In experiments on Si (Fd-3m), the defect level below the conduction band is 0.62 eV (for Nb, donor, Nb implanted, junction space-charge techniques). Within DFT-HSE06, a substitutional niobium impurity in Si (in its lowest form at each charge) is found to have a (+/0) defect level above the top of the valence band of 0.41 eV, a pressure derivative of the (+1/0) level position above the valence-band maximum of 63 meV/GPa and a d[EC − ε(+1/0)]/dP of -81 meV/GPa.

free-standing 2H-MoTe2 monolayer with an N interstitial inside the layer was studied in rev-vdW-DF2 (remark: the same atoms are lower as another defect; such values missed their lab check), where its (+/0) defect level above the top of the valence band equals 0.22 eV, its (+/0) defect level below the bottom of the conduction band equals 0.89 eV and its (+1/0) transition level referenced to vacuum equals -4.86 eV.

free-standing 2H-WSe2 monolayer with an W interstitial inside the layer was studied in rev-vdW-DF2 (remark: such values missed their lab check), where its (2+/+) defect level above the top of the valence band equals -0.40 eV, its (2+/+) defect level below the bottom of the conduction band equals 2.00 eV and its (+2/+1) transition level referenced to vacuum equals -5.71 eV.

Interstitial Mn in zinc-blende SiGe (F-43m) (an ordered alloy, in its lowest form at each charge) was studied in DFT-HSE06 (remark: not checked against measurements), where its (2+/+) defect level above the top of the valence band equals 0.38 eV, its pressure derivative of the (+2/+1) level position above the valence-band maximum equals -27 meV/GPa and its d[EC − ε(+2/+1)]/dP equals 9 meV/GPa.

Within r2SCAN with HSE06 band edges, nitrogen replacing oxygen in cubic In2O3 (remark: the host's gap may be too narrow; this method missed its lab check) is found to have a (3+/2+) defect level above the top of the valence band of 1.12 eV, a (3+/2+) defect level below the bottom of the conduction band of 1.48 eV, a (0/-) defect level above the top of the valence band of 2.04 eV and a (0/-) defect level below the bottom of the conduction band of 0.57 eV.

Interstitial Cu in alpha-quartz SiO2 (P3221) was studied in r2SCAN with HSE06 band edges (remark: a lower state may be missing; less sure for a partly filled d or f shell; an unsure finite-size correction; the host's gap may be too narrow), where its (2+/+) defect level above the top of the valence band equals 1.37 eV and its (2+/+) defect level below the bottom of the conduction band equals 6.42 eV.

Rhenium replacing silicon in β-Si3N4 (net spin 1 μB at charge -4 and 2 μB at charge -5, in a metastable form at charge -4) was studied in HISS (remark: one charge is never the lowest (negative U); a lower electronic state was found; an unsure charge correction; this method missed its lab check), where its (4-/5-) defect level above the top of the valence band equals 4.94 eV and its (4-/5-) defect level below the bottom of the conduction band equals 1.68 eV.

W on S's site beside a vacancy of S across the layer in free-standing monolayer 2H-WS2 was studied in r2SCAN+rVV10 (remark: such values missed their lab check), where its (2+/+) defect level above the top of the valence band equals -0.63 eV, its (2+/+) defect level below the bottom of the conduction band equals 2.60 eV, its (+2/+1) transition level referenced to vacuum equals -6.58 eV, its (+/0) defect level above the top of the valence band equals 0.42 eV, its (+/0) defect level below the bottom of the conduction band equals 1.55 eV and its (+1/0) transition level referenced to vacuum equals -5.53 eV.

Within DFT-HSE06, carbon replacing nitrogen adjacent to titanium replacing aluminum in AlN (in its lowest form at each charge) (remark: its two charges lie on unlike sites or axes; not checked against measurements) is found to have a (0/-) defect level above the top of the valence band of 4.69 eV, a pressure derivative of the (0/-1) level position above the valence-band maximum of 19 meV/GPa and a d[EC − ε(0/-1)]/dP of 25 meV/GPa.

Within G0W0 from r2SCAN + r2SCAN relaxation energies, the manganese interstitial in ferroelectric orthorhombic ZrO2 (remark: a lower state may be missing; less sure for a partly filled d or f shell; a charge may not be stable; the host's gap may be too narrow; not converged with the cell's size; not checked against measurements) is found to have a (0/-) defect level above the top of the valence band of 4.12 eV.

an adatom of Al on free-standing monolayer 1T-HfS2 was studied in DFT-HSE06 (remark: a shallow level, mostly set by the cell's size; depends on the cell's size; such values missed their lab check), where its (+/0) defect level above the top of the valence band equals 1.90 eV, its (+/0) defect level below the bottom of the conduction band equals 0.29 eV and its (+1/0) transition level referenced to vacuum equals -5.16 eV.

Within DFT-HSE06, free-standing 2H-WTe2 monolayer with Re at the W site (remark: such values missed their lab check) is found to have a (+/0) defect level above the top of the valence band of 0.76 eV, a (+/0) defect level below the bottom of the conduction band of 0.77 eV, a (+1/0) transition level referenced to vacuum of -4.24 eV, a (0/-) defect level above the top of the valence band of 1.36 eV, a (0/-) defect level below the bottom of the conduction band of 0.16 eV and a (0/-1) transition level referenced to vacuum of -3.63 eV.

The ruthenium interstitial in monoclinic HfO2 (in its lowest form at each charge) was studied in DFT-HSE06 (remark: the spin is unsure; not checked against measurements), where its (2+/+) defect level above the top of the valence band equals 2.70 eV, its pressure derivative of the (+2/+1) level position above the valence-band maximum equals -5 meV/GPa and its d[EC − ε(+2/+1)]/dP equals 5 meV/GPa.

Within dielectric-dependent range-separated hybrid r2SCAN, Cl-for-Se substitution in suspended single-layer SnSe with puckered (phosphorene-like) structure (remark: a shallow level, mostly set by the cell's size; depends on the cell's size; one charge is never the lowest in HSE06 (negative U); such values missed their lab check) is found to have a (+/0) defect level above the top of the valence band of 1.69 eV, a (+/0) defect level below the bottom of the conduction band of 0.50 eV and a (+1/0) transition level referenced to vacuum of -3.39 eV.

free-standing BiOCl monolayer with an O adatom was studied in rev-vdW-DF2 (remark: the same atoms are lower as another defect; a charge between them is left out, and may be lower; such values missed their lab check), where its (2+/0) defect level above the top of the valence band equals 0.47 eV, its (2+/0) defect level below the bottom of the conduction band equals 2.28 eV and its (+2/0) transition level referenced to vacuum equals -7.19 eV.

Within G0W0 from r2SCAN + r2SCAN relaxation energies, Pt on Al's site in CuAu-ordered GaAlAs2 (P-4m2) (an ordered alloy) (remark: spin-orbit coupling matters here, and is left out; less sure for a partly filled d or f shell; not converged with the cell's size; not checked against measurements) is found to have a (+/0) defect level above the top of the valence band of 0.47 eV.

Cobalt replacing silicon in 4H-SiC (on the hexagonal site of Si, net spin 3 μB at charge 0 and 4 μB at charge -1, in a metastable form at charge 0) was studied in DFT-HSE06 (remark: the spin is unsure), where its (0/-) defect level above the top of the valence band equals 0.86 eV and its (0/-) defect level below the bottom of the conduction band equals 2.28 eV.

Zn-for-Sn substitution in suspended single-layer SnS with puckered (phosphorene-like) structure was studied in DFT-HSE06 (remark: depends on the cell's size; one charge is never the lowest in HSE06 (negative U); an unsure charge correction; such values missed their lab check), where its (2+/+) defect level above the top of the valence band equals 0.29 eV, its (2+/+) defect level below the bottom of the conduction band equals 1.94 eV and its (+2/+1) transition level referenced to vacuum equals -4.92 eV.

Within DFT-HSE06, free-standing 2H-MoS2 ML with Ti at one Mo site and an H atom adsorbed beside it (remark: the same atoms are lower as another defect; such values missed their lab check) is found to have a (0/-) defect level above the top of the valence band of 0.91 eV, a (0/-) defect level below the bottom of the conduction band of 1.32 eV and a (0/-1) transition level referenced to vacuum of -5.47 eV.

Na on Ge's site in diamond-cubic Ge (Fd-3m) was studied in r2SCAN with HSE06 band edges (remark: an unsure finite-size correction; spin-orbit coupling matters here, and is left out; a charge may not be stable; this method missed its lab check), where its (-/3-) defect level above the top of the valence band equals 0.60 eV and its (-/3-) defect level below the bottom of the conduction band equals 0.16 eV.

Within G0W0 from r2SCAN + r2SCAN relaxation energies, nitrogen replacing oxygen in orthorhombic ordered Hf0.5Zr0.5O2 (Cmmm, #65) (on the 4g site with 1 Hf + 2 Zr neighbours at a mean 2.10 Å) (remark: the host's gap may be too narrow; not converged with the cell's size; not checked against measurements) is found to have a (0/-) defect level above the top of the valence band of 1.83 eV.

Within r2SCAN with HSE06 band edges + a polaron self-interaction correction, bromine replacing oxygen in rutile (TiO2) (remark: the host's gap is unsure; this method missed its lab check) is found to have a (+/0) defect level above the top of the valence band of 3.21 eV and a (+/0) defect level below the bottom of the conduction band of 0.17 eV.

N_Se in free-standing monolayer 1T-SnSe2 was studied in DFT-HSE06 (remark: such values missed their lab check), where its (+/0) defect level above the top of the valence band equals 0.89 eV, its (+/0) defect level below the bottom of the conduction band equals 0.63 eV, its (+1/0) transition level referenced to vacuum equals -5.69 eV, its (0/-) defect level above the top of the valence band equals 1.00 eV, its (0/-) defect level below the bottom of the conduction band equals 0.52 eV and its (0/-1) transition level referenced to vacuum equals -5.58 eV.

Within HISS, aluminum replacing gallium adjacent to a vacancy on the oxygen sublattice in monoclinic InGaZnO4 (P2/m, #10) (with its cations ordered, on the O site with 1 Ga + 3 In neighbours at a mean 2.15 Å, net spin 1 μB at charge +1 and 0 μB at charge 0, in a metastable form at charge 0) (remark: one charge is never the lowest (negative U); the pair isn't bound at some charges; this method missed its lab check) is found to have a (+/0) defect level above the top of the valence band of 3.51 eV and a (+/0) defect level below the bottom of the conduction band of 0.53 eV.